Computed values

crystal & space group & system & theory & remark & cleaving energy [J m⁻²] \\
\hline
Pt3SSe5 & R3 & sheet, 2 layers & PBE+D3(BJ) & - & 0.67 \\
CdCl2-type nickelous iodide & - & free-standing 2D crystal, layer count 4 & PBE+D3(BJ) & not the ground state & 0.29 \\